gaseous IrCp(thf)⁻, quartet, in loosely held pieces, anion of: (cyclopentadienyl)(tetrahydrofuran)iridium / ωB97X-D3(BJ) (remark: a ground state's spin is unsure) / zero point energy (ZPE) 5.469 eV
gaseous AuI⁻, doublet, anion of: gold monoiodide / ωB97X-D3(BJ) / zero point energy (ZPE) 0.009 eV / harmonic frequency ωe 149 cm⁻¹
gaseous C6H5I⁺, doublet, cation of: iodobenzene / ωB97X-D3(BJ) / zero point energy (ZPE) 2.464 eV
gaseous GaH(NMe3)⁺, doublet, cation of: hydrido(trimethylamine)gallium / ωB97X-D3(BJ) / zero point energy (ZPE) 3.523 eV
gaseous GaMe2(hfac), name: (hexafluoroacetylacetonato)dimethylgallium / ωB97X-D3(BJ) / zero point energy (ZPE) 3.823 eV
gaseous SO2F2⁺, doublet, cation of: sulfuryl fluoride / ωB97X-D3(BJ) / zero point energy (ZPE) 0.370 eV / smallest harmonic wavenumber 160 cm⁻¹ / highest harmonic vibrational frequency 1334 cm⁻¹
gaseous BeCl⁻, singlet, anion of: beryllium monochloride / ωB97X-D3(BJ) / zero point energy (ZPE) 0.034 eV / harmonic frequency ωe 553 cm⁻¹
gaseous BH2(NCO), name: (isocyanato)borane / ωB97X-D3(BJ) / zero point energy (ZPE) 0.931 eV / smallest harmonic wavenumber 97 cm⁻¹ / highest harmonic vibrational frequency 2699 cm⁻¹
gaseous AlOBr⁻, doublet, anion of: bromooxoaluminium / ωB97X-D3(BJ) / zero point energy (ZPE) 0.091 eV
gaseous HfCpBr⁺, doublet, cation of: bromo(cyclopentadienyl)hafnium / ωB97X-D3(BJ) / zero point energy (ZPE) 2.332 eV
gaseous 1,4-C6H4F2⁺, doublet, cation of: 1,4-difluorobenzene / ωB97X-D3(BJ) / zero point energy (ZPE) 2.310 eV
gaseous Hf(OEt)4⁺, doublet, cation of: tetraethoxohafnium / ωB97X-D3(BJ) / zero point energy (ZPE) 7.596 eV
gaseous Mo(NCMe), name: (acetonitrile)molybdenum / ωB97X-D3(BJ) / zero point energy (ZPE) 1.264 eV / smallest harmonic wavenumber 102 cm⁻¹ / highest harmonic vibrational frequency 3146 cm⁻¹
gaseous Co(OMe)⁺, quartet, cation of: methoxocobalt / ωB97X-D3(BJ) / zero point energy (ZPE) 1.115 eV / smallest harmonic wavenumber 93 cm⁻¹ / highest harmonic vibrational frequency 3150 cm⁻¹
gaseous OsO⁺, sextet, cation of: osmium monoxide / ωB97X-D3(BJ) (remark: a ground state's spin is unsure) / zero point energy (ZPE) 0.060 eV / harmonic frequency ωe 969 cm⁻¹
gaseous PO2F⁻, doublet, anion of: fluorodioxophosphorus / ωB97X-D3(BJ) / zero point energy (ZPE) 0.266 eV
gaseous RhCp2⁻, triplet, anion of: bis(cyclopentadienyl)rhodium / ωB97X-D3(BJ) / zero point energy (ZPE) 4.437 eV
gaseous OsI⁻, quintet, anion of: osmium monoiodide / ωB97X-D3(BJ) / zero point energy (ZPE) 0.009 eV / harmonic frequency ωe 151 cm⁻¹
gaseous C2F5Br⁺, doublet, cation of: bromopentafluoroethane / ωB97X-D3(BJ) / zero point energy (ZPE) 0.727 eV / smallest harmonic wavenumber 41 cm⁻¹ / highest harmonic vibrational frequency 1420 cm⁻¹
gaseous MnI3⁺, sextet, rearranged, cation of: manganese triiodide / ωB97X-D3(BJ) / zero point energy (ZPE) 0.053 eV
gaseous GaH2(OH)⁻, doublet, anion of: dihydrido(hydroxo)gallium / ωB97X-D3(BJ) / zero point energy (ZPE) 0.662 eV / smallest harmonic wavenumber 217 cm⁻¹ / highest harmonic vibrational frequency 3897 cm⁻¹
gaseous SiHBr3, name: tribromosilane / ωB97X-D3(BJ) / zero point energy (ZPE) 0.351 eV / smallest harmonic wavenumber 107 cm⁻¹ / highest harmonic vibrational frequency 2327 cm⁻¹
gaseous ZnMe(CH2Ph)⁻, doublet, anion of: (benzyl)(methyl)zinc / ωB97X-D3(BJ) (remark: the ion is at best metastable) / zero point energy (ZPE) 4.115 eV
gaseous Pd(PMe3)⁺, doublet, cation of: (trimethylphosphine)palladium / ωB97X-D3(BJ) / zero point energy (ZPE) 3.142 eV
gaseous HfCl4(OMe2), name: tetrachloro(dimethyl ether)hafnium / ωB97X-D3(BJ) / zero point energy (ZPE) 2.391 eV
gaseous CaF⁻, singlet, anion of: calcium monofluoride / ωB97X-D3(BJ) / zero point energy (ZPE) 0.031 eV / harmonic frequency ωe 496 cm⁻¹
gaseous CoCp2⁺, singlet, cation of: bis(cyclopentadienyl)cobalt / ωB97X-D3(BJ) / zero point energy (ZPE) 4.720 eV
gaseous AlCl2(AsH3)⁺, singlet, cation of: (arsine)dichloroaluminium / ωB97X-D3(BJ) / zero point energy (ZPE) 0.793 eV / smallest harmonic wavenumber 14 cm⁻¹ / highest harmonic vibrational frequency 2403 cm⁻¹
gaseous GeOCl⁻, singlet, anion of: chlorooxogermanium / ωB97X-D3(BJ) / zero point energy (ZPE) 0.086 eV
gaseous RuCl(CO)4⁻, singlet, anion of: tetracarbonylchlororuthenium / ωB97X-D3(BJ) / zero point energy (ZPE) 0.920 eV
gaseous AlMe(NEtMe), name: (ethylmethylamido)(methyl)aluminium / ωB97X-D3(BJ) / zero point energy (ZPE) 3.997 eV
gaseous TiCl4(OMe2)⁻, doublet, anion of: tetrachloro(dimethyl ether)titanium / ωB97X-D3(BJ) / zero point energy (ZPE) 2.383 eV